First-principles data

Task: estimate the r²SCAN ΔSCF on r²SCAN+rVV10 geometries result for a C atom (in C4H12HfO4; bonded to 3 H and O; C-O 1.45 Å) of reacted Hf(OMe)4 (split into C3H9HfO3 (on O) and CH3O (on Si)) on non-crystalline SiO2 carrying 4.1 fluorine atoms per nm² of surface (adsorbate coverage of 0.69 per nm²) (remark: not checked against measurements; one small patch, and a learned potential made the glass; the surface is metastable, as it has a lower form; other products may be lower).
Answer: C 1s binding energy shift relative to C bonded to 3 H and O in gas-phase Hf(OMe)4 0.24 eV, initial-state part of the C 1s shift (relative to C bonded to 3 H and O in gaseous Hf(OMe)4) 1.20 eV and final-state (screening) part of the C 1s shift (relative to C bonded to 3 H and O in gaseous Hf(OMe)4) -0.96 eV